First-principles data

orthorhombic Sc2CoSi [Amm2] / r2SCAN / largest spin moment within a sphere 1.27 μB
monoclinic ZrTi3Nb [C2/m] / r2SCAN / largest spin moment within a sphere 0.66 μB
monoclinic Sr3CuPtO6 [C2/c] / r2SCAN / largest spin moment within a sphere 0.63 μB
monoclinic Ba2ReF8 [C2/m] / r2SCAN / largest spin moment within a sphere 1.46 μB
trigonal Hg3MnO2F6 [P-3m1] / r²SCAN+U+rVV10 / largest spin moment within a sphere 2.52 μB
Y3GaN [Cmcm] / r2SCAN / largest spin moment within a sphere 0.08 μB
NbCoRhPd [Pmmm] / r2SCAN / largest spin moment within a sphere 1.62 μB
FeBe5 [F-43m] / r2SCAN / largest spin moment within a sphere 2.30 μB
MnAg2Au [I4/mmm] / r2SCAN / largest spin moment within a sphere 4.33 μB
tetragonal CeRu4Sn6 [I-42m] / r2SCAN / largest spin moment within a sphere 0.73 μB
orthorhombic Ce3Tl5 [Cmcm] / r2SCAN / largest spin moment within a sphere 1.07 μB
monoclinic Li2CuNiF6 [P21/c] / r²SCAN+U / largest spin moment within a sphere 1.74 μB / mean spin splitting in the top 1 eV of filled states 0.013 eV / mean spin splitting in the bottom 1 eV of empty states 0.005 eV / best other order less best altermagnet 0.1 meV per magnetic atom
tetragonal Sr2YMn3O8 [P4/mmm] / r²SCAN+U / largest spin moment within a sphere 3.55 μB
orthorhombic TiPdZn [Ama2] / r2SCAN / largest spin moment within a sphere 0.60 μB
CaFe3N3 [P21/m] / r2SCAN / largest spin moment within a sphere 2.86 μB
tetragonal Co2Ni4Ga2C [P4/mmm] / r2SCAN / largest spin moment within a sphere 0.57 μB